Formula  Space group  Theory  Result
monoclinic Np2UK2Se6  No. 12  r2SCAN+rVV10  E_hull 11 meV per atom; cohesive energy per atom 4.80 eV/atom; ρ 5.89 g/cm³; heat of formation with spin-orbit effects included -1.684 eV/atom
triclinic CdSb2H4F16  No. 2  r2SCAN+rVV10  E_hull 0.0 meV per atom; cohesive energy per atom 3.55 eV/atom; ρ 3.99 g/cm³; heat of formation with spin-orbit effects included -2.223 eV/atom
NaV2O5  Pmmn  r2SCAN+U  Na-site V_zz -0.65 ×10²¹ V/m²; EFG asymmetry parameter η at the Na site 0.64; Na quadrupolar coupling magnitude 1.64 MHz; maximum sodium nuclear quadrupole resonance (NQR) frequency 0.874 MHz; V-site V_zz 5.25 ×10²¹ V/m²; EFG asymmetry parameter η at the V site 0.54
tetragonal SnGaPt6  No. 121  r²SCAN  shear modulus 71.6 GPa; elastic modulus (E) 194 GPa; transverse contraction ratio 0.35; ρ 18 g/cm³; K 220 GPa; elastic anisotropy index Aᵁ 0.13